DFT results

According to ωB97X-D3(BJ), gaseous c-C4F8O⁻ (doublet, much stretched, anion of: octafluorotetrahydrofuran) has a zero-point energy of 1.341 eV.
According to r²SCAN, WSi2 (space group I4/mmm) (C11b structure, in shear on (013) along [100], other stresses relaxed) has a minimum phonon frequency over q-points commensurate with a small supercell at a shear strain of 17.5% (excluding acoustic modes at Γ, imaginary given as negative) of 1.48 THz.